According to r2SCAN+D3(BJ)-ATM, CsRb2AuC4N4 [Cc, no. 9] (remark: doubtful: it includes the strain energy of another functional's geometry) has an enthalpy of formation of -0.27 eV atom⁻¹.

At the HSE06 level, TaVN2 [P321, no. 150] shows an enthalpy of formation of -1.19 eV atom⁻¹.

At the PET-MAD-S 1.6 (machine-learned potential) level, In6As2PSb3 [C2/m, no. 12] shows an enthalpy of formation of -0.08 eV atom⁻¹.

At the rev-vdW-DF2 level, YSc2N [R-3m, no. 166] shows an enthalpy of formation of -0.98 eV atom⁻¹.